[Ba(C₆H₅O₂)(H₂O)₈]+ in aqueous media, capped square antiprismatic, singlet, ligand bound by 1 phenolic O, protonated at phenolic O; ligand, in any protonation state: catecholate / ωB97M-V/SMD//B3LYP-D4 with no outer waters / Wiberg bond order from Ba to the ligand's phenolic O 0.06 / lowest Ba–OH2 Wiberg bond index 0.03 / max Wiberg BO for Ba–aqua bonds 0.04